Crystal & Case & Theory & Remark & Result \\
\hline
amorphous In-Ga-Zn oxide (In:Ga:Zn = 2:2:1) & O atom (bonded to 3 In; to 3 In and 1 Zn without the defect; 3.91 Å from the defect) at interstitial H (charge +1; as a hydroxyl; nearest metals Zn at 2.5 Å, Zn at 2.7 Å, Ga at 2.8 Å, In at 2.8 Å and In at 2.9 Å) & HSE06 on r2SCAN geometries & such values missed their lab check; a learned potential made the glass & ¹⁷O quadrupolar coupling constant C_Q 4.82 MHz \\
amorphous In-Ga-Zn oxide (In:Ga:Zn = 2:1:3) & O atom (bonded to 1 In, 1 Ga and 2 Zn at 1.89 to 2.52 Å), defect-free, quenched sample 1 & r2SCAN with semicore states & such values missed their lab check; a learned potential made the glass; the sign means little, as η is near 1 & ¹⁷O quadrupolar coupling constant C_Q 3.41 MHz \\
amorphous multicomponent oxide with In, Ga and Zn cations in a mole ratio of 3:1:1 & O atom (bonded to 2 In and 1 Ga; 3.55 Å from the defect) at an O vacancy holding one H (charge -1; as H on metal; the missing O was bonded to 2 In and 2 Zn; nearest metals Ga at 1.6 Å, In at 1.6 Å, Zn at 2.1 Å, Ga at 3.2 Å and Zn at 3.4 Å) & LAK on r2SCAN geometries & such values missed their lab check; a learned potential made the glass; it may ionize in a larger cell; metals trap two of the electrons, and in HSE06 such forms are almost never as stable as charge +1 & ¹⁷O quadrupolar coupling constant C_Q 4.98 MHz \\
amorphous In-Ga-Zn oxide (In:Ga:Zn = 2:1:2) & O atom (bonded to 2 In and 1 Zn at 1.91 to 2.22 Å), defect-free, quenched sample 1 & r2SCAN with semicore states & such values missed their lab check; a learned potential made the glass & ¹⁷O quadrupolar coupling constant C_Q 3.12 MHz \\
amorphous multicomponent oxide with In, Ga and Zn cations in a mole ratio of 5:1:6 & O atom (bonded to 3 In and 1 Zn; 1.92 Å from the defect) at interstitial H (charge -1; as a hydroxyl; nearest metals Zn at 2.3 Å, Zn at 2.4 Å, In at 2.7 Å, In at 2.7 Å and In at 3.1 Å) & LAK on r2SCAN geometries & such values missed their lab check; a learned potential made the glass; metals trap two of the electrons, and in HSE06 such forms are almost never as stable as charge +1; includes a lasting rearrangement of the glass; the sign means little, as η is near 1 & ¹⁷O quadrupolar coupling constant C_Q 2.31 MHz \\
a-InGaZnO4 (low density, 5.24 g/cc) & O atom (bonded to 2 In and 1 Zn; 3.10 Å from the defect) at interstitial H (charge +1; as a hydroxyl; nearest metals Zn at 2.6 Å, Zn at 2.6 Å, In at 2.8 Å, In at 2.9 Å and Ga at 3.2 Å) & LAK on r2SCAN geometries & such values missed their lab check; a learned potential made the glass & ¹⁷O quadrupolar coupling constant C_Q 5.01 MHz \\
amorphous multicomponent oxide with In, Ga and Zn cations in a mole ratio of 4:2:3 & O atom (bonded to 2 In and 1 Zn; to 2 In and 2 Zn without the defect; 2.23 Å from the defect) at interstitial H (charge -1; as a hydroxyl; nearest metals Zn at 2.3 Å, Zn at 2.3 Å, Zn at 2.5 Å, In at 2.7 Å and In at 3.1 Å) & DFT-r2SCAN & such values missed their lab check; a learned potential made the glass; it may ionize in a larger cell; metals trap two of the electrons, and in HSE06 such forms are almost never as stable as charge +1 & ¹⁷O quadrupolar coupling constant C_Q 4.52 MHz; EFG tensor asymmetry 0.70 \\
Ga2O3 in the amorphous state & O atom (bonded to 4 Ga; 3.75 Å from the defect) at interstitial H (charge -1; as a hydroxyl; nearest metals Ga at 2.4 Å, Ga at 2.4 Å, Ga at 2.5 Å, Ga at 2.8 Å and Ga at 3.2 Å) & HSE06 on r2SCAN geometries & such values missed their lab check; a learned potential made the glass; metals trap two of the electrons, and in HSE06 such forms are almost never as stable as charge +1; includes a lasting rearrangement of the glass; the sign means little, as η is near 1 & ¹⁷O quadrupolar coupling constant C_Q 3.00 MHz \\
amorphous multicomponent oxide with In, Ga and Zn cations in a mole ratio of 1:2:1 & O atom (bonded to 2 Ga and 1 Zn; to 2 Ga and 2 Zn without the defect; 3.64 Å from the defect) at an O vacancy holding two H (charge 0; as two H on metals; the missing O was bonded to 1 In, 2 Ga and 1 Zn; nearest metals Ga at 1.8 Å, Ga at 2.1 Å, In at 2.1 Å, Zn at 2.6 Å and Zn at 3.6 Å) & HSE06 on r2SCAN geometries & such values missed their lab check; a learned potential made the glass & ¹⁷O quadrupolar coupling constant C_Q 3.76 MHz \\
a-In-Ga-O (cation ratio In:Ga = 2:1) & O atom (bonded to 2 In and 1 Ga; 2.34 Å from the defect) at interstitial H (charge +1; as a hydroxyl; nearest metals Ga at 2.4 Å, In at 2.7 Å, Ga at 2.8 Å, Ga at 3.0 Å and In at 3.2 Å) & DFT-r2SCAN & such values missed their lab check; a learned potential made the glass & ¹⁷O quadrupolar coupling constant C_Q 5.08 MHz; EFG tensor asymmetry 0.55 \\
amorphous In-Zn oxide (In:Zn = 1:1) & O atom (bonded to 2 In and 2 Zn; 3.34 Å from the defect) at an O vacancy (charge 0; the missing O was bonded to 2 In and 2 Zn; nearest metals Zn at 1.6 Å, In at 2.0 Å, Zn at 2.1 Å, In at 2.3 Å and Zn at 3.4 Å) & LAK on r2SCAN geometries & such values missed their lab check; a learned potential made the glass; it may ionize in a larger cell & ¹⁷O quadrupolar coupling constant C_Q 1.83 MHz \\
amorphous multicomponent oxide with In, Ga and Zn cations in a mole ratio of 2:1:1 & O atom (bonded to 2 In and 1 Ga; 3.74 Å from the defect) at interstitial H (charge -1; as H on metal; nearest metals Ga at 1.8 Å, In at 2.0 Å, Zn at 2.5 Å, In at 3.1 Å and Ga at 3.2 Å) & LAK on r2SCAN geometries & such values missed their lab check; a learned potential made the glass; usually not the lowest form at this charge & ¹⁷O quadrupolar coupling constant C_Q 3.95 MHz \\
amorphous multicomponent oxide with In, Ga and Zn cations in a mole ratio of 1:1:2 & O atom (bonded to 1 Ga and 2 Zn; 3.68 Å from the defect) at an O vacancy (charge +2; the missing O was bonded to 2 In and 1 Ga; nearest metals In at 2.2 Å, Ga at 2.5 Å, In at 2.5 Å, Zn at 3.4 Å and In at 3.9 Å) & HSE06 on r2SCAN geometries & such values missed their lab check; a learned potential made the glass; includes a lasting rearrangement of the glass & ¹⁷O quadrupolar coupling constant C_Q 4.92 MHz \\
amorphous multicomponent oxide with In, Ga and Zn cations in a mole ratio of 2:3:1 & O atom (bonded to 1 In and 2 Ga at 1.86 to 2.21 Å), sample 1, generated by quenching, no defect introduced & LAK on r2SCAN geometries & such values missed their lab check; a learned potential made the glass & ¹⁷O quadrupolar coupling constant C_Q 4.69 MHz \\
amorphous multicomponent oxide with In, Ga and Zn cations in a mole ratio of 1:4:1 & O atom (bonded to 1 In, 2 Ga and 1 Zn at 2.00 to 2.25 Å), sample 2, generated by quenching, no defect introduced & HSE06 on r2SCAN geometries & such values missed their lab check; a learned potential made the glass & ¹⁷O quadrupolar coupling constant C_Q -4.38 MHz \\
amorphous In-Ga-Zn oxide (In:Ga:Zn = 1:3:6) & O atom (bonded to 1 Ga and 3 Zn at 1.86 to 2.14 Å), defect-free, quenched sample 1 & r2SCAN with semicore states & such values missed their lab check; a learned potential made the glass & ¹⁷O quadrupolar coupling constant C_Q 2.55 MHz \\
a-In-Zn-O (cation ratio In:Zn = 1:3) & O atom (bonded to 4 Zn at 1.91 to 2.05 Å), sample 1, generated by quenching, no defect introduced & r2SCAN with semicore states & such values missed their lab check; a learned potential made the glass & ¹⁷O quadrupolar coupling constant C_Q -2.30 MHz \\
a-In-Ga-O (cation ratio In:Ga = 1:1) & O atom (bonded to 3 In and 1 Ga; 3.50 Å from the defect) at an O vacancy (charge 0; the missing O was bonded to 2 In and 1 Ga; nearest metals In at 1.6 Å, In at 1.8 Å, Ga at 2.2 Å, Ga at 3.6 Å and Ga at 3.7 Å) & DFT-r2SCAN & such values missed their lab check; a learned potential made the glass & ¹⁷O quadrupolar coupling constant C_Q -2.29 MHz; EFG tensor asymmetry 0.22 \\
amorphous multicomponent oxide with In, Ga and Zn cations in a mole ratio of 5:1:3 & O atom (bonded to 4 In; 2.93 Å from the defect) at an O vacancy (charge 0; the missing O was bonded to 2 In, 1 Ga and 1 Zn; nearest metals Ga at 1.7 Å, Zn at 1.7 Å, In at 2.5 Å, In at 3.0 Å and Ga at 3.5 Å) & HSE06 on r2SCAN geometries & such values missed their lab check; a learned potential made the glass & ¹⁷O quadrupolar coupling constant C_Q 2.08 MHz \\
amorphous multicomponent oxide with In, Ga and Zn cations in a mole ratio of 4:1:1 & O atom (bonded to 3 In and 1 Ga; 3.22 Å from the defect) at interstitial H (charge -1; as a hydroxyl; nearest metals In at 2.3 Å, Zn at 2.4 Å, In at 2.6 Å, In at 2.7 Å and In at 3.4 Å) & HSE06 on r2SCAN geometries & such values missed their lab check; a learned potential made the glass; it may ionize in a larger cell; metals trap two of the electrons, and in HSE06 such forms are almost never as stable as charge +1; includes a lasting rearrangement of the glass & ¹⁷O quadrupolar coupling constant C_Q 3.62 MHz \\
amorphous multicomponent oxide with In, Ga and Zn cations in a mole ratio of 1:3:2 & O atom (bonded to 1 In and 2 Ga; 3.97 Å from the defect) at an O vacancy (charge +2; the missing O was bonded to 2 In and 2 Zn; nearest metals In at 2.0 Å, In at 2.2 Å, Zn at 2.7 Å, Zn at 3.2 Å and Zn at 3.7 Å) & DFT-r2SCAN & such values missed their lab check; a learned potential made the glass & ¹⁷O quadrupolar coupling constant C_Q 2.11 MHz; EFG tensor asymmetry 0.22 \\
amorphous Ga-Zn oxide (Ga:Zn = 2:1) & O atom (bonded to 2 Ga and 1 Zn; 3.37 Å from the defect) at interstitial H (charge -1; as a hydroxyl; nearest metals Ga at 2.4 Å, Zn at 2.4 Å, Ga at 2.7 Å, Ga at 2.9 Å and Ga at 2.9 Å) & LAK on r2SCAN geometries & such values missed their lab check; a learned potential made the glass; metals trap two of the electrons, and in HSE06 such forms are almost never as stable as charge +1; includes a lasting rearrangement of the glass & ¹⁷O quadrupolar coupling constant C_Q 5.57 MHz \\
amorphous multicomponent oxide with In, Ga and Zn cations in a mole ratio of 3:1:2 & O atom (bonded to 1 In, 1 Ga and 1 Zn; 2.87 Å from the defect) at interstitial H (charge +1; as a hydroxyl; nearest metals Zn at 2.3 Å, Zn at 2.5 Å, Zn at 2.5 Å, In at 2.6 Å and In at 2.7 Å) & HSE06 on r2SCAN geometries & such values missed their lab check; a learned potential made the glass; the sign means little, as η is near 1 & ¹⁷O quadrupolar coupling constant C_Q -5.43 MHz \\
a-Ga-Zn-O (cation ratio Ga:Zn = 1:2) & O atom (bonded to 3 Zn; 3.95 Å from the defect) at interstitial H (charge +1; as a hydroxyl; nearest metals Zn at 2.5 Å, Zn at 2.5 Å, Zn at 2.7 Å, Zn at 2.9 Å and Zn at 3.2 Å) & HSE06 on r2SCAN geometries & such values missed their lab check; a learned potential made the glass; includes a lasting rearrangement of the glass & ¹⁷O quadrupolar coupling constant C_Q 4.05 MHz \\
amorphous multicomponent oxide with In, Ga and Zn cations in a mole ratio of 3:2:1 & O atom (bonded to 3 In and 1 Zn; 3.39 Å from the defect) at an O vacancy holding one H (charge +1; as H on metal; the missing O was bonded to 2 In and 2 Ga; nearest metals Ga at 2.1 Å, In at 2.2 Å, In at 2.2 Å, Ga at 2.4 Å and In at 3.5 Å) & LAK on r2SCAN geometries & such values missed their lab check; a learned potential made the glass & ¹⁷O quadrupolar coupling constant C_Q 3.56 MHz \\
a-In-Zn-O (cation ratio In:Zn = 2:1) & O atom (bonded to 1 In and 3 Zn at 1.93 to 2.07 Å), sample 2, generated by quenching, no defect introduced & LAK on r2SCAN geometries & such values missed their lab check; a learned potential made the glass & ¹⁷O quadrupolar coupling constant C_Q 2.48 MHz \\
a-In-Ga-O (cation ratio In:Ga = 3:1) & O atom (bonded to 3 In; 3.06 Å from the defect) at an O vacancy (charge +2; the missing O was bonded to 4 In; nearest metals In at 2.0 Å, In at 2.2 Å, In at 2.3 Å, In at 3.0 Å and Ga at 3.2 Å) & HSE06 on r2SCAN geometries & such values missed their lab check; a learned potential made the glass; the sign means little, as η is near 1 & ¹⁷O quadrupolar coupling constant C_Q 4.40 MHz \\
a-Ga-Zn-O (cation ratio Ga:Zn = 1:5) & O atom (bonded to 3 Zn; 3.64 Å from the defect) at interstitial H (charge -1; as H on metal; nearest metals Zn at 1.6 Å, Zn at 2.7 Å, Zn at 2.8 Å, Zn at 3.0 Å and Zn at 3.2 Å) & HSE06 on r2SCAN geometries & such values missed their lab check; a learned potential made the glass; usually not the lowest form at this charge; includes a lasting rearrangement of the glass & ¹⁷O quadrupolar coupling constant C_Q 4.53 MHz \\
amorphous In-Ga oxide (In:Ga = 1:5) & O atom (bonded to 3 Ga; 2.64 Å from the defect) at an O vacancy (charge +2; the missing O was bonded to 3 Ga; nearest metals Ga at 2.0 Å, Ga at 2.2 Å, Ga at 2.3 Å, Ga at 3.2 Å and Ga at 3.9 Å) & LAK on r2SCAN geometries & such values missed their lab check; a learned potential made the glass & ¹⁷O quadrupolar coupling constant C_Q 6.00 MHz \\